Computed values

## elementary step CH2CCHCCH* + * → CH2CCH* + CHC* on Mo(111)
harmonic transition-state theory on RPBE//rev-vdW-DF2 results
log10 of the rate constant of the forward reaction in s⁻¹ at 200 °C: 7.3
log10 of the rate constant of the forward reaction in s⁻¹ at 300 °C: 8.4
log10 of the rate constant of the forward reaction in s⁻¹ at 400 °C: 9.1
log10 of the reverse reaction rate per site in s⁻¹ at unit coverages and 300 °C: -0.2
reactive sticking coefficient at 300 °C (log10): 0.0